monoclinic cesium beryllium bromide CsBeBr3 (space group C2/m, No. 12) by HSE06+BSE => real part of the complex refractive index at 589 nm with excitonic effects 1.872
tetragonal Ca2ScO3Cl (space group P4/nmm, No. 129) by HSE06+BSE => real part of the complex refractive index at 589 nm with excitonic effects 2.033
tetragonal rubidium sodium magnesium selenide RbNaMgSe2 (space group I-4m2, No. 119) by HSE06+BSE => real part of the complex refractive index at 589 nm with excitonic effects 2.400
rhombohedral cadmium hafnate (CdHfO3) (space group R-3, No. 148) by HSE06+BSE => real part of the complex refractive index at 589 nm with excitonic effects 2.218
cubic lead aluminum tantalum oxide Pb2AlTaO6 (space group Fm-3m, No. 225) by HSE06+BSE => real part of the complex refractive index at 589 nm with excitonic effects 2.680
rhombohedral aluminum(III) oxide (Al2O3) (space group R3m, No. 160) by HSE06+BSE => real part of the complex refractive index at 589 nm with excitonic effects 1.837 [experiment: Al2O3 (corundum, R-3c): refractive index 1.768 (at 589.3 nm, birefringent)]
tetragonal lithium aluminum disulfide (LiAlS2) (space group I-42d, No. 122) by HSE06+BSE => real part of the complex refractive index at 589 nm with excitonic effects 2.200
Sc2O2S (space group P-3m1), -4.5% uniaxial strain along [0001] by G0W0+BSE => real part of the complex refractive index at 589 nm with excitonic effects 2.374
orthorhombic aluminium tetraoxycarbide (Al4CO4) (space group Cmc21, No. 36), +0.5% biaxial strain in the (001) plane by HSE06+BSE => real part of the complex refractive index at 589 nm with excitonic effects 1.907 [experiment: unstrained Al4CO4 (orthorhombic): refractive index 1.985 (at 589 nm, least principal value)]
ZrSnO4 (space group P-421m), 2 + 2 superlattice by G0W0+BSE => real part of the complex refractive index at 589 nm with excitonic effects 2.080
cubic spinel Zn2GeO4 (space group Fd-3m) by HSE06+BSE => real part of the complex refractive index at 589 nm with excitonic effects 2.051 [experiment: Zn2GeO4 (hexagonal, R-3): refractive index 1.802 (at 589 nm, along c)]
cubic magnesium hafnium oxide Mg2HfO4 (space group Fd-3m, No. 227), at 8 GPa by HSE06+BSE => real part of the complex refractive index at 589 nm with excitonic effects 1.933
rhombohedral indium aluminum phosphide InAl5P6 (space group R3, No. 146), on the lattice of InGa5P6 by HSE06+BSE => real part of the complex refractive index at 589 nm with excitonic effects 3.153
tetragonal InAl2BN4 (space group P-42m, No. 111), at 2.5 GPa by HSE06+BSE => real part of the complex refractive index at 589 nm with excitonic effects 2.422
C (space group Fd-3m), +2.25% shear strain between [001] and [110] by G0W0+BSE => real part of the complex refractive index at 589 nm with excitonic effects 2.457 [experiment: unstrained C (diamond, Fd-3m): refractive index 2.41 (at 600 nm)]
BaHOBr (space group P63mc) by HSE06+BSE => real part of the complex refractive index at 589 nm with excitonic effects 1.883